Calculated properties

At the DFT-PBEsol level, Al4AsN2P [#156] (fixed Ga4N2PAs cell) (remark: without LO-TO splitting) shows an ω_max(Γ) of 678 cm^-1.